First-principles data

When InPO4 (Cmmm) is calculated with mBJ, the hole effective mass m$_{h}$* harmonically averaged over directions is 1.888 m_0.
When Pt$_{6}$TiSi$_{2}$ (P$\bar{6}$, no. 174) is calculated with PET-OMat-S (machine-learned potential), the lowest q = 0 optical phonon frequency ν$_{opt}$ (minus sign if imaginary) is 51.49 cm⁻¹.
When Sc$_{8}$AlInN$_{10}$ (P4/m, no. 83) is calculated with DFT (PBEsol), the lattice parameter a is 7.049 Å, the length of lattice vector c is 4.468 Å, the mass density is 4.799 g cm⁻³, the mean NN distance is 2.175 Å, the minimum distance from Sc to its nearest neighbors is 2.154 Å and the longest center-to-vertex distance in the Sc coordination polyhedron is 2.304 Å.
When Mo$_{3}$RuPt$_{2}$Si$_{3}$ (P3m1, no. 156) is calculated with DFT (PBE), the N(E) within ~0.2 eV of E$_{F}$ is 0.376 states/eV per atom.
When LiFePO$_{4}$ (lithium iron(II) phosphate) (I$\bar{4}$, no. 82) is calculated with HSE06 hybrid DFT, the calculated band-gap energy is 3.71 eV.
When GaAlSe$_{3}$ (R$\bar{3}$c, no. 167) is calculated with PET-MAD-S 1.6 (machine-learned potential), the ΔE$_{f}$ is -0.64 eV/atom.
We ran DFT (PBE) on Ti2AgCu (P4mm) and found that its C13 is 104.5 GPa, its C33 is 155.5 GPa, its C44 is 82.56 GPa, its VRH Poisson's ratio is 0.306, its longitudinal sound speed in the polycrystalline material is 5.282 km/s and its aggregate shear-wave velocity V$_{S}$ is 2.792 km/s.
We ran DFT (PBE) on wurtzite tin monocarbide (remark: without LO-TO splitting) and found that its highest optical phonon frequency at Γ is 614 cm⁻¹.
When zinc-blende CdSe (F-43m) (+0.5% uniaxial strain along [110]) is calculated with bond-order (force field), the total energy per atom referenced to zero strain is 0.124 meV atom⁻¹ and the uniaxial stress σ (positive in tension) is 0.253 GPa.
When SnSi$_{7}$ (P$\bar{4}$3m, no. 215) ((001) biaxial strain, ε = -1%) is calculated with HSE06 hybrid DFT, the calculated band-gap energy is 0.70 eV.
We ran DFT (PBEsol) on LaY$_{2}$LuO$_{6}$ (Pm, no. 6) (remark: doubtful) and found that its hole effective mass m$_{h}$* harmonically averaged over directions is 1.074 m_0.
When HfZrS$_{4}$ (Pc, no. 7) is calculated with DFT (PBE), the calculated smallest direct gap is 1.085 eV.